Relaxed structures from a DFT study of a Ge dangling bond (backed by three Ge) near the interface of GeO2 on Ge(001)

They can include metastable forms and reference structures, such as a clean host or a free molecule. Learned potentials proposed many of the starting structures, and made any amorphous part.

A reaction's end (Ge124H7O64, net moment 1 μB), relaxed in r2SCAN:
195
Lattice="11.3532 0 0 0 11.3532 0 0.4811 -0.3806 28.5721" pbc="T T T"
O 4.998 4.837 0.104
H 4.348 9.277 0.054
O 5.791 0.574 0.582
O 3.152 2.838 0.816
O 8.565 8.234 0.786
H 11.133 5.44 1.017
Ge 7.209 1.375 1.316
Ge 2.025 7.438 1.287
Ge 9.75 9.479 1.303
Ge 1.96 1.66 1.431
Ge 4.273 4.036 1.509
Ge 10.174 4.368 1.529
Ge 3.857 9.172 1.479
Ge 7.442 7.118 1.66
Ge 0.187 8.407 2.648
Ge 8.6 11.197 2.648
Ge 2.941 5.642 2.749
Ge 3.045 11.188 2.691
Ge 0.175 2.761 2.753
Ge 5.91 2.8 2.825
Ge 5.727 8.366 2.857
Ge 8.736 5.605 3.024
Ge 4.477 1.269 4.146
Ge 10.064 1.276 4.086
Ge 1.515 9.893 4.14
Ge 1.545 4.21 4.191
Ge 7.179 9.873 4.169
Ge 7.25 4.182 4.313
Ge 4.389 6.921 4.277
Ge 10.21 7.06 4.26
Ge 3.016 2.739 5.528
Ge 8.7 2.706 5.597
Ge 2.953 8.44 5.575
Ge 8.673 8.472 5.564
Ge 0.108 11.27 5.585
Ge 5.841 11.275 5.649
Ge 0.195 5.601 5.679
Ge 5.808 5.561 5.712
Ge 7.268 1.333 7.049
Ge 1.564 1.35 6.963
Ge 10.095 4.159 7.026
Ge 7.269 7.045 7.008
Ge 4.392 9.843 7.011
Ge 10.06 9.863 7.039
Ge 4.387 4.119 7.063
Ge 1.597 7.024 7.069
Ge 2.971 -0.071 8.395
Ge 0.175 2.754 8.431
Ge 8.666 5.603 8.412
Ge 5.84 8.444 8.432
Ge 11.491 8.43 8.446
Ge 8.659 -0.079 8.473
Ge 5.84 2.739 8.466
Ge 3.004 5.587 8.475
Ge 4.389 1.319 9.847
Ge 7.253 4.21 9.846
Ge 1.578 9.857 9.83
Ge 10.101 1.343 9.853
Ge 1.572 4.165 9.883
Ge 4.449 7.017 9.864
Ge 10.066 7.005 9.865
Ge 7.232 9.86 9.892
Ge 11.515 -0.098 11.245
Ge 8.691 2.803 11.234
Ge 3.03 8.466 11.247
Ge 5.769 -0.092 11.291
Ge 3.01 2.744 11.292
Ge 5.846 5.603 11.299
Ge 11.491 5.59 11.278
Ge 8.656 8.43 11.301
Ge 7.191 1.425 12.583
Ge 1.605 7.034 12.616
Ge 1.594 1.276 12.671
Ge 4.421 4.187 12.717
Ge 10.085 4.179 12.723
Ge 7.218 7.042 12.746
Ge 10.118 9.847 12.689
Ge 4.366 9.87 12.78
Ge 8.616 0.008 13.916
Ge 11.567 2.707 14.052
Ge 5.843 2.766 14.141
Ge 2.968 5.622 14.075
Ge 8.674 5.639 14.13
Ge 0.269 8.427 14.099
Ge 5.767 8.439 14.207
Ge 2.982 -0.053 14.25
Ge 10.092 1.266 15.372
Ge 7.345 9.907 15.394
Ge 1.639 4.111 15.465
Ge 7.263 4.218 15.55
Ge 10.246 6.946 15.486
Ge 4.274 7.022 15.627
Ge 4.559 1.302 15.662
Ge 1.582 9.814 15.721
Ge 9.231 8.873 16.521
Ge 8.985 2.949 16.733
Ge 10.893 10.761 16.725
Ge 3.343 3.032 16.906
Ge 11.393 5.272 16.863
Ge 5.627 5.465 16.917
Ge 2.979 8.42 17.266
O 6.033 1.189 17.412
O 10.133 4.121 17.353
O 4.461 4.273 17.542
Ge 6.645 10.824 17.537
H 6.738 1.778 17.763
O 8.45 8.546 18.104
H 0.641 5.688 18.184
O 10.78 0.168 18.344
O 8.374 2.226 18.264
O 6.319 6.402 18.262
O 2.511 2.465 18.37
Ge 4.751 9.628 18.487
O 2.136 7.47 18.596
H 7.759 10.995 18.562
O 3.89 10.976 19.253
O 10.719 7.414 19.417
O 6.709 3.865 19.584
Ge 9.207 8.288 19.654
O 1.067 9.732 19.702
Ge 8.237 3.017 19.822
Ge 0.991 7.992 19.83
O 5.364 8.594 19.806
Ge 6.325 7.139 19.851
Ge 11.023 10.769 19.894
Ge 2.598 2.926 20.048
O 9.62 3.994 20.182
O 3.83 4.131 20.328
O 1.104 3.718 20.449
O 9.637 9.813 20.42
O 7.949 7.428 20.488
Ge 5.489 4.331 20.773
Ge 3.942 0.173 20.896
O 11.425 0.709 20.957
O 2.844 1.513 21.042
O 8.041 1.832 21.089
O 5.68 6.04 21.065
O 5.597 0.615 21.276
Ge 10.956 3.877 21.309
O 1.3 7.571 21.501
O 3.471 10.2 21.918
Ge 6.588 1.804 22.075
O 10.908 5.415 22.084
O 5.877 3.402 22.203
Ge 11.183 1.072 22.647
O 10.656 2.733 22.587
O 5.686 8.379 22.595
Ge 0.447 6.715 22.788
O 9.996 -0.029 23.241
Ge 4.413 9.461 23.181
O 3.363 2.793 23.568
O 10.459 7.549 23.603
O 1.237 0.942 23.678
O 7.047 1.408 23.692
O 7.716 6.407 23.724
Ge 6.121 7.15 23.795
O 1.708 6.222 23.903
H 3.919 3.464 23.983
O 4.681 6.112 23.994
O 3.223 8.595 24.12
O 5.03 10.794 24.135
Ge 6.576 0.03 24.648
Ge 2.072 2.193 24.573
Ge 9.255 6.725 24.612
Ge 3.191 6.908 24.569
O 7.935 10.279 24.675
Ge 9.527 -0.32 24.908
O 0.976 3.514 24.874
O 10.058 5.247 25.105
O 6.035 8.225 25.191
O 10.544 9.764 25.519
H 9.503 0.926 25.768
O 2.796 1.471 25.989
Ge 11.243 4.296 25.979
O 8.758 7.639 26.037
O 6.42 0.66 26.274
O 3.089 6.692 26.302
Ge 7.112 8.019 26.538
O 1.736 10.125 26.523
O 10.373 2.999 26.788
O 11.792 7.695 26.922
Ge 11.535 9.417 26.888
Ge 2.655 0.133 27.084
O 0.874 5.075 27.209
O 6.407 6.611 27.285
Ge 1.734 6.607 27.438
O 6.919 9.458 27.516
O 4.204 10.78 27.486
Ge 5.945 10.939 27.559
O 8.115 4.352 27.652
Ge 9.354 3.227 28.21
Ge 6.949 5.413 28.444
O 10.784 9.914 28.394
O 1.767 0.667 28.494
O 8.602 1.654 28.515

A reaction's end (Ge124H7O64, net moment 1 μB), relaxed in r2SCAN:
195
Lattice="11.3532 0 0 0 11.3532 0 0.4811 -0.3806 28.5721" pbc="T T T"
O 5.026 4.801 0.103
H 4.333 9.293 0.052
O 5.761 0.62 0.545
O 3.158 2.837 0.807
O 8.577 8.241 0.78
H 11.135 5.438 1.001
Ge 7.192 1.382 1.302
Ge 2.026 7.447 1.305
Ge 9.755 9.486 1.315
Ge 1.968 1.661 1.431
Ge 4.278 4.029 1.511
Ge 10.18 4.372 1.534
Ge 3.862 9.178 1.483
Ge 7.457 7.123 1.659
Ge 8.593 11.203 2.64
Ge 2.95 5.641 2.747
Ge 0.191 8.415 2.662
Ge 3.053 11.192 2.696
Ge 0.184 2.761 2.75
Ge 5.912 2.797 2.834
Ge 5.739 8.367 2.85
Ge 8.747 5.611 3.028
Ge 10.072 1.274 4.077
Ge 1.527 9.898 4.143
Ge 4.49 1.263 4.158
Ge 1.558 4.206 4.191
Ge 7.19 9.87 4.17
Ge 7.265 4.181 4.311
Ge 4.407 6.918 4.269
Ge 10.222 7.059 4.27
Ge 3.03 2.737 5.532
Ge 8.719 2.704 5.59
Ge 2.973 8.438 5.562
Ge 8.686 8.473 5.568
Ge 0.118 11.273 5.582
Ge 0.215 5.598 5.684
Ge 5.824 5.559 5.707
Ge 5.861 11.267 5.658
Ge 1.579 1.345 6.965
Ge 7.302 1.325 7.048
Ge 10.115 4.149 7.024
Ge 7.285 7.038 7.008
Ge 4.41 9.829 7.011
Ge 10.082 9.861 7.04
Ge 4.41 4.114 7.061
Ge 1.629 7.026 7.059
Ge 2.991 -0.081 8.39
Ge 0.198 2.75 8.435
Ge 8.69 5.595 8.404
Ge 0.171 8.427 8.435
Ge 5.856 8.431 8.437
Ge 8.693 -0.083 8.483
Ge 5.866 2.725 8.454
Ge 3.027 5.585 8.467
Ge 4.415 1.308 9.833
Ge 7.282 4.191 9.832
Ge 10.107 6.993 9.842
Ge 1.606 9.849 9.833
Ge 10.145 1.332 9.873
Ge 1.599 4.167 9.876
Ge 4.468 7 9.875
Ge 7.258 9.848 9.884
Ge 8.724 2.8 11.236
Ge 0.217 -0.104 11.274
Ge 5.788 -0.108 11.276
Ge 3.04 2.738 11.272
Ge 5.874 5.568 11.289
Ge 11.521 5.587 11.27
Ge 8.699 8.413 11.267
Ge 3.043 8.452 11.256
Ge 7.222 1.401 12.562
Ge 1.613 7.025 12.634
Ge 1.666 1.281 12.696
Ge 4.445 4.158 12.719
Ge 10.13 4.172 12.724
Ge 7.277 7.004 12.692
Ge 10.153 9.821 12.676
Ge 4.407 9.845 12.777
Ge 8.648 -0.018 13.883
Ge 0.253 2.702 14.058
Ge 5.882 2.731 14.133
Ge 3.006 5.616 14.067
Ge 8.703 5.625 14.118
Ge 0.27 8.419 14.124
Ge 5.813 8.367 14.14
Ge 2.988 -0.128 14.275
Ge 7.37 9.858 15.323
Ge 10.122 1.239 15.352
Ge 1.648 4.145 15.471
Ge 7.282 4.204 15.534
Ge 10.206 6.973 15.519
Ge 4.53 1.286 15.639
Ge 4.281 7.043 15.614
Ge 1.616 9.733 15.785
Ge 9.212 8.928 16.587
Ge 8.999 2.922 16.701
Ge 10.934 10.756 16.725
Ge 3.341 3.05 16.9
Ge 11.368 5.29 16.864
Ge 5.642 5.468 16.86
Ge 5.835 10.917 16.871
O 10.143 4.086 17.346
Ge 2.709 8.063 17.369
O 4.52 4.24 17.521
H 0.604 5.723 18.188
O 6.385 6.401 18.189
O 8.435 8.711 18.178
O 10.772 0.16 18.348
H 7.522 1.094 18.292
O 8.45 2.198 18.287
Ge 4.459 9.491 18.341
O 6.834 0.317 18.368
O 2.532 2.436 18.359
O 2.132 7.266 18.982
H 6.386 0.357 19.24
O 3.914 10.995 19.157
O 6.736 3.893 19.529
O 10.646 7.417 19.541
O 5.461 8.715 19.61
Ge 6.314 7.195 19.749
Ge 9.168 8.356 19.719
O 1.032 9.689 19.686
Ge 8.265 3.074 19.814
Ge 11.025 10.771 19.902
Ge 2.593 2.909 20.035
Ge 0.916 7.966 20.009
O 9.632 4.052 20.2
O 3.823 4.117 20.281
O 1.096 3.69 20.438
O 7.889 7.472 20.496
O 9.634 9.864 20.498
Ge 5.482 4.373 20.687
Ge 3.937 0.151 20.813
O 5.602 6.092 20.932
O 11.463 0.709 20.958
O 2.858 1.495 21.029
O 8.035 1.855 21.046
O 5.613 0.689 21.058
Ge 10.972 3.894 21.327
O 1.157 7.761 21.728
O 3.512 10.159 21.821
Ge 6.562 1.839 22.005
O 5.876 3.447 22.125
O 10.964 5.427 22.103
Ge 11.202 1.077 22.643
O 10.642 2.73 22.577
O 5.667 8.345 22.586
Ge 11.733 6.742 22.915
Ge 4.398 9.444 23.14
O 10.023 -0.026 23.25
O 6.98 1.421 23.622
O 3.363 2.838 23.567
O 1.266 0.963 23.662
O 10.354 7.531 23.684
O 7.649 6.357 23.787
Ge 6.077 7.143 23.823
H 3.89 3.539 23.972
O 4.625 6.123 24.017
O 1.646 6.249 24.027
O 5.013 10.818 24.03
O 3.199 8.618 24.099
Ge 6.545 0.041 24.596
Ge 2.078 2.22 24.57
Ge 3.156 6.946 24.611
O 7.91 10.302 24.616
Ge 9.179 6.684 24.686
Ge 9.502 -0.312 24.901
O 0.956 3.518 24.868
O 10.025 5.218 25.135
O 5.998 8.243 25.2
O 10.461 9.755 25.562
H 9.456 0.938 25.755
O 2.8 1.504 25.989
Ge 11.245 4.297 25.996
O 8.693 7.608 26.099
O 6.381 0.665 26.222
O 3.099 6.776 26.35
O 1.679 10.188 26.466
Ge 7.049 8.021 26.57
O 10.394 2.996 26.816
O 11.786 7.722 26.939
Ge 11.512 9.442 26.897
Ge 2.637 0.152 27.067
O 0.892 5.096 27.198
O 6.338 6.622 27.325
O 4.182 10.767 27.436
Ge 1.727 6.638 27.464
O 6.897 9.486 27.51
Ge 5.917 10.962 27.531
O 8.134 4.387 27.637
Ge 9.35 3.241 28.218
O 10.802 9.939 28.42
O 1.771 0.666 28.495
O 8.579 1.675 28.503
Ge 6.948 5.415 28.451

A reaction's end (Ge124H7O64, net moment 1 μB), relaxed in r2SCAN:
195
Lattice="11.3532 0 0 0 11.3532 0 0.4811 -0.3806 28.5721" pbc="T T T"
O 4.986 4.836 0.103
H 4.323 9.281 0.052
O 5.773 0.58 0.585
O 3.146 2.823 0.817
O 8.563 8.222 0.784
H 11.128 5.426 1.014
Ge 7.202 1.368 1.312
Ge 2.017 7.433 1.291
Ge 9.748 9.465 1.312
Ge 1.955 1.645 1.437
Ge 4.265 4.026 1.506
Ge 10.166 4.358 1.53
Ge 3.846 9.165 1.482
Ge 7.436 7.105 1.654
Ge 8.586 11.181 2.645
Ge 0.162 2.743 2.749
Ge 2.927 5.627 2.744
Ge 0.177 8.389 2.657
Ge 3.035 11.173 2.701
Ge 5.901 2.787 2.825
Ge 5.717 8.348 2.851
Ge 8.724 5.591 3.024
Ge 4.471 1.251 4.149
Ge 10.051 1.256 4.083
Ge 1.504 9.874 4.145
Ge 1.533 4.19 4.188
Ge 7.168 9.852 4.165
Ge 7.241 4.164 4.314
Ge 4.378 6.901 4.272
Ge 10.198 7.04 4.264
Ge 3.001 2.716 5.525
Ge 8.687 2.68 5.597
Ge 2.939 8.413 5.575
Ge 8.655 8.45 5.564
Ge 5.83 11.247 5.649
Ge 11.444 11.247 5.585
Ge 5.792 5.538 5.709
Ge 0.18 5.573 5.679
Ge 1.548 1.325 6.96
Ge 7.258 1.299 7.049
Ge 10.081 4.13 7.025
Ge 7.25 7.019 7.006
Ge 4.379 9.813 7.009
Ge 10.043 9.838 7.038
Ge 4.372 4.091 7.06
Ge 1.583 6.994 7.067
Ge 2.955 -0.102 8.386
Ge 0.157 2.722 8.431
Ge 8.646 5.573 8.405
Ge 5.816 8.408 8.434
Ge 11.47 8.398 8.44
Ge 8.644 -0.114 8.482
Ge 5.822 2.702 8.457
Ge 2.983 5.55 8.474
Ge 4.368 1.286 9.84
Ge 7.238 4.168 9.831
Ge 1.562 9.824 9.815
Ge 10.085 1.314 9.86
Ge 1.552 4.127 9.887
Ge 4.424 6.973 9.867
Ge 10.046 6.97 9.859
Ge 7.213 9.815 9.893
Ge 11.502 -0.137 11.236
Ge 8.671 2.779 11.24
Ge 2.989 8.419 11.239
Ge 5.749 -0.127 11.276
Ge 2.992 2.705 11.297
Ge 5.822 5.54 11.286
Ge 11.461 5.55 11.274
Ge 8.632 8.378 11.303
Ge 7.169 1.386 12.572
Ge 1.56 6.993 12.619
Ge 1.557 1.247 12.673
Ge 4.404 4.141 12.729
Ge 10.063 4.153 12.741
Ge 7.206 6.948 12.732
Ge 4.348 9.817 12.746
Ge 10.103 9.811 12.668
Ge 8.611 -0.026 13.881
Ge 11.536 2.679 14.069
Ge 2.941 5.591 14.066
Ge 5.749 8.359 14.138
Ge 11.552 8.372 14.098
Ge 2.894 -0.155 14.2
Ge 5.814 2.701 14.15
Ge 8.635 5.57 14.181
Ge 7.317 9.842 15.288
Ge 10.054 1.239 15.382
Ge 1.606 4.104 15.47
Ge 10.158 6.958 15.539
Ge 4.387 1.228 15.555
Ge 7.238 4.111 15.607
Ge 4.253 6.993 15.605
Ge 1.538 9.728 15.71
Ge 9.16 8.934 16.566
Ge 10.891 10.742 16.707
Ge 8.963 2.869 16.828
Ge 5.877 11.084 16.774
Ge 3.297 3.009 16.904
Ge 11.357 5.282 16.861
Ge 5.617 5.437 16.877
O 10.054 4.169 17.282
Ge 2.935 8.351 17.288
O 4.457 4.229 17.494
O 6.61 1.115 17.62
H 7.42 1.003 18.145
H 0.603 5.642 18.199
O 6.31 6.458 18.169
O 8.414 8.83 18.187
O 10.822 0.118 18.338
O 2.465 2.485 18.382
Ge 4.682 9.684 18.401
O 8.726 2.179 18.462
O 2.097 7.376 18.593
H 5.196 2.014 19.109
O 3.957 11.057 19.253
O 10.684 7.461 19.359
O 6.85 3.986 19.557
Ge 9.211 8.384 19.676
O 5.525 8.751 19.662
O 1.131 9.694 19.665
Ge 6.358 7.215 19.752
Ge 0.97 7.96 19.815
Ge 8.34 3.099 19.892
Ge 11.113 10.76 19.898
Ge 2.658 2.973 20.049
O 3.88 4.207 20.231
O 9.694 4.114 20.267
O 7.968 7.448 20.444
O 1.188 3.78 20.518
O 9.742 9.834 20.516
Ge 5.542 4.407 20.681
Ge 4.023 0.229 20.907
O 11.579 0.691 20.948
O 5.658 6.131 20.948
O 2.951 1.589 21.071
O 8.075 1.943 21.174
O 5.666 0.617 21.383
Ge 11.032 3.906 21.369
O 1.27 7.565 21.492
O 3.52 10.241 21.899
Ge 6.596 1.903 22.108
O 5.866 3.495 22.138
O 10.962 5.388 22.239
Ge 11.292 1.056 22.632
O 10.71 2.695 22.575
O 5.714 8.433 22.59
Ge 0.472 6.75 22.835
O 10.119 -0.065 23.22
Ge 4.45 9.525 23.185
O 3.419 2.865 23.624
O 10.485 7.588 23.645
O 1.338 0.966 23.678
O 7.742 6.455 23.722
O 7.005 1.554 23.752
Ge 6.152 7.209 23.794
O 1.75 6.291 23.941
H 3.916 3.589 24.025
O 4.712 6.172 24.001
O 3.259 8.66 24.126
O 5.046 10.851 24.16
Ge 2.115 2.239 24.594
Ge 9.272 6.753 24.633
Ge 3.234 6.978 24.592
O 7.95 10.377 24.607
Ge 6.587 0.121 24.652
Ge 9.557 -0.273 24.87
O 0.975 3.531 24.869
O 10.053 5.269 25.145
O 6.066 8.275 25.196
O 10.479 9.788 25.574
H 9.555 1.005 25.684
O 2.805 1.526 26.032
Ge 11.256 4.315 25.987
O 8.762 7.65 26.063
O 6.447 0.684 26.304
O 3.126 6.756 26.326
O 1.709 10.179 26.476
Ge 7.117 8.029 26.556
O 10.391 3.015 26.801
O 0.456 7.723 26.91
Ge 11.532 9.444 26.894
Ge 2.66 0.148 27.076
O 0.907 5.097 27.199
O 6.4 6.612 27.279
Ge 1.749 6.638 27.434
O 6.925 9.466 27.537
O 4.205 10.769 27.453
O 8.101 4.338 27.647
Ge 5.943 10.942 27.558
Ge 9.348 3.225 28.209
Ge 6.939 5.407 28.435
O 10.815 9.912 28.426
O 1.774 0.638 28.503
O 8.606 1.646 28.517

A reaction's end (Ge124H7O64, net moment 1 μB), relaxed in r2SCAN:
195
Lattice="11.3532 0 0 0 11.3532 0 0.4811 -0.3806 28.5721" pbc="T T T"
O 4.991 4.838 0.106
H 4.34 9.285 0.06
O 5.773 0.583 0.582
O 3.152 2.824 0.819
O 8.566 8.225 0.786
H 11.133 5.424 1.012
Ge 7.202 1.368 1.315
Ge 2.022 7.436 1.292
Ge 9.75 9.47 1.311
Ge 1.963 1.648 1.445
Ge 4.27 4.028 1.51
Ge 10.172 4.357 1.534
Ge 3.855 9.168 1.487
Ge 7.441 7.109 1.661
Ge 8.591 11.184 2.65
Ge 2.934 5.63 2.749
Ge 0.184 8.395 2.658
Ge 3.045 11.176 2.709
Ge 0.17 2.746 2.758
Ge 5.907 2.789 2.83
Ge 5.724 8.351 2.86
Ge 8.733 5.593 3.029
Ge 10.06 1.257 4.09
Ge 4.482 1.254 4.158
Ge 1.542 4.192 4.196
Ge 1.514 9.876 4.151
Ge 7.178 9.854 4.174
Ge 7.251 4.165 4.319
Ge 4.387 6.902 4.279
Ge 10.209 7.043 4.269
Ge 3.013 2.719 5.535
Ge 8.697 2.682 5.604
Ge 2.951 8.416 5.583
Ge 8.669 8.451 5.572
Ge 0.102 11.25 5.593
Ge 5.804 5.54 5.716
Ge 0.192 5.577 5.687
Ge 5.843 11.25 5.659
Ge 1.562 1.326 6.97
Ge 10.094 4.131 7.033
Ge 7.265 7.019 7.014
Ge 4.392 9.815 7.019
Ge 10.059 9.838 7.048
Ge 7.273 1.301 7.06
Ge 4.387 4.094 7.07
Ge 1.597 6.997 7.077
Ge 2.968 -0.1 8.4
Ge 0.172 2.724 8.441
Ge 8.66 5.571 8.415
Ge 5.834 8.412 8.443
Ge 8.664 -0.11 8.493
Ge 5.836 2.702 8.468
Ge 3.001 5.557 8.486
Ge 11.49 8.401 8.453
Ge 7.254 4.165 9.845
Ge 1.581 9.825 9.836
Ge 4.383 1.288 9.855
Ge 10.113 1.31 9.876
Ge 1.569 4.131 9.896
Ge 4.446 6.98 9.879
Ge 10.063 6.97 9.866
Ge 7.229 9.823 9.902
Ge 8.692 2.77 11.246
Ge 5.765 -0.124 11.295
Ge 11.534 -0.135 11.268
Ge 3.003 2.707 11.309
Ge 5.841 5.544 11.297
Ge 11.484 5.555 11.284
Ge 3.022 8.432 11.259
Ge 8.652 8.384 11.303
Ge 7.196 1.382 12.588
Ge 1.59 6.999 12.626
Ge 1.607 1.238 12.715
Ge 4.417 4.142 12.736
Ge 10.09 4.141 12.738
Ge 7.222 6.968 12.733
Ge 10.12 9.803 12.684
Ge 4.374 9.828 12.788
Ge 8.61 -0.058 13.906
Ge 11.554 2.664 14.081
Ge 2.955 5.589 14.079
Ge 8.67 5.588 14.146
Ge 0.243 8.383 14.109
Ge 5.843 2.716 14.152
Ge 5.775 8.372 14.177
Ge 2.985 -0.122 14.289
Ge 10.057 1.22 15.384
Ge 7.313 9.86 15.374
Ge 1.622 4.092 15.479
Ge 10.198 6.939 15.516
Ge 7.251 4.17 15.57
Ge 4.257 7.007 15.616
Ge 4.548 1.243 15.673
Ge 1.558 9.754 15.742
Ge 9.183 8.883 16.56
Ge 10.877 10.729 16.736
Ge 8.942 2.881 16.775
Ge 3.338 3.013 16.897
Ge 11.355 5.249 16.867
Ge 5.62 5.456 16.89
Ge 6.122 -0.165 17.018
O 10.099 4.082 17.328
Ge 2.948 8.364 17.298
O 4.482 4.235 17.522
H 0.595 5.635 18.2
O 6.31 6.45 18.198
O 8.464 8.584 18.158
O 10.744 0.112 18.369
O 8.454 2.204 18.37
O 2.529 2.442 18.374
Ge 4.711 9.717 18.364
O 2.131 7.37 18.611
H 7.967 0.597 18.857
O 7.43 -0.199 19.049
O 3.929 11.064 19.238
O 10.712 7.372 19.436
O 6.727 3.973 19.567
O 1.107 9.674 19.623
Ge 9.226 8.296 19.692
O 5.501 8.767 19.66
H 6.912 0.034 19.84
Ge 8.241 3.123 19.846
Ge 6.34 7.237 19.763
Ge 0.99 7.939 19.826
Ge 11.082 10.72 19.906
Ge 2.609 2.962 20.034
O 9.624 4.099 20.212
O 3.815 4.199 20.273
O 1.1 3.74 20.413
O 7.941 7.435 20.489
O 9.751 9.751 20.531
Ge 5.469 4.447 20.718
Ge 3.968 0.227 20.887
O 11.556 0.646 20.959
O 5.599 6.168 20.96
O 2.903 1.588 21.072
O 8.018 1.968 21.143
O 5.635 0.704 21.252
Ge 10.975 3.904 21.31
O 1.301 7.584 21.515
O 3.507 10.246 21.898
Ge 6.55 1.942 22.105
O 5.831 3.536 22.172
O 10.952 5.399 22.161
O 10.68 2.703 22.532
Ge 11.257 1.062 22.627
O 5.702 8.438 22.59
Ge 0.464 6.739 22.815
O 10.062 -0.028 23.226
Ge 4.429 9.515 23.182
O 3.396 2.848 23.618
O 10.472 7.57 23.624
O 1.299 0.967 23.677
O 6.971 1.545 23.729
O 7.724 6.448 23.717
Ge 6.137 7.206 23.789
O 1.73 6.268 23.933
H 3.904 3.562 24.023
O 4.695 6.17 23.986
O 3.238 8.652 24.12
O 5.032 10.864 24.12
Ge 6.567 0.117 24.648
Ge 2.09 2.232 24.593
Ge 9.259 6.747 24.621
Ge 3.212 6.965 24.581
O 7.931 10.377 24.616
Ge 9.538 -0.271 24.884
O 0.953 3.527 24.86
O 10.041 5.262 25.125
O 6.05 8.271 25.192
O 10.483 9.788 25.553
H 9.529 0.992 25.719
O 2.786 1.52 26.028
Ge 11.241 4.315 25.983
O 8.754 7.654 26.046
O 6.421 0.69 26.294
O 3.112 6.747 26.314
Ge 7.109 8.031 26.55
O 1.702 10.178 26.479
O 10.381 3.016 26.799
O 11.803 7.722 26.902
Ge 11.523 9.442 26.887
Ge 2.651 0.147 27.082
O 0.894 5.099 27.192
O 6.402 6.616 27.282
Ge 1.741 6.637 27.433
O 4.199 10.766 27.447
O 6.925 9.475 27.521
Ge 5.936 10.946 27.557
O 8.106 4.348 27.652
Ge 9.348 3.227 28.215
Ge 6.942 5.412 28.442
O 10.8 9.913 28.414
O 1.775 0.638 28.513
O 8.6 1.65 28.515
